Computed values

compound	method	remark	result
Ti(0001)/Mg(0001) stack, coincidence cell 4	r2SCAN+rVV10	-	work of separation 2.56 J/m²; shortest distance across 2.77 Å; contact potential 0.870 eV
TaN-ended Ta₂N(1̄21̄1) (ε-Fe2N structure)/Mg(0001) interface	r2SCAN+rVV10	-	work of separation 2.49 J/m²; work of adhesion (at most twice the metal's surface energy) 1.33 J/m²; contact angle 0 degrees; spacing 2.21 Å
TiH₂(101)/ZnGeP₂(101) stack	r2SCAN+rVV10	this method failed a lab check: work of separation	work of separation 1.29 J/m²
ScOBr on Mo0.5W0.5Te2	r2SCAN+rVV10 with HSE06 band edges	this method failed a lab check: barrier for holes	hole barrier from the lower sheet into the upper 3.25 eV